r²SCAN-D4/SMD//B3LYP-D4 run on oxidation of the Si–Si bond in the silicon cluster model SiF3-SiH2SiH3 by HO2⁻ in aqueous solution, extra explicit H2O: 3, etchant: 1 mol/L, path: alternative to lowest found, mechanism: multistep oxidation (remark: this method missed its lab check; rough, as a constrained structure stands in for a saddle) finished: overall free-energy barrier ΔG‡ (25 °C, largest climb from the reactants or any earlier minimum) = 21.3 kJ/mol
ωB97M-V/SMD//B3LYP-D4 run on aqueous-phase rupture of the Ge–Si linkage in GeH(OH)2-SiH3, a cluster mimicking SiGe, by OH⁻ in the presence of N(CH3)4⁺, associative reaction path, 1 M etchant as a preformed complex, 3 added explicit waters (remark: this method missed its lab check; ωB97M-V's barriers for Ge and SiGe are far above those from measured etch rates) finished: overall free-energy barrier ΔG‡ (25 °C, largest climb from the reactants or any earlier minimum) = 71.9 kJ/mol, per-bond log10 TST rate (rate in s⁻¹) for 1 M preassociated etchant at T = 25 °C = 0.2
ωB97M-V/C-PCM//B3LYP-D4 run on aqueous cleavage of the Si-C bond of Si(OH)F2-CH2SiH3 (a cluster model of SiC or SiCO) by water (helped by ethylenediamine), explicit solvation by 3 further H2O, 1 mol dm⁻³ etchant, by an associative mechanism (remark: this method missed its lab check) finished: overall free-energy barrier ΔG‡ (25 °C, largest climb from the reactants or any earlier minimum) = 138.4 kJ/mol, common logarithm of the transition-state theory (TST) rate per bond per second in 1 molar etchant at 25 °C = -11.5
r²SCAN-D4/SMD//B3LYP-D4 run on Sc-N bond breaking by F⁻(aq) in ScN modeled as a Sc(OH)F(H2O)-NHSc(OH)2(H2O) cluster, 3 additional explicit water molecules, 1 M etchant, pathway in which the metal first binds the incoming group (remark: this method missed its lab check; the metal has fewer neighbors than in many solids, so may react far more easily than its film; the metal may hold too few waters; ωB97M-V's barriers on metals are below measured ones; forms with a further bridge, which can be much lower, were left out) finished: overall free-energy barrier ΔG‡ (25 °C, largest climb from the reactants or any earlier minimum) = 45.4 kJ/mol, common logarithm of the transition-state theory (TST) rate per bond per second in 1 molar etchant at 25 °C = 4.8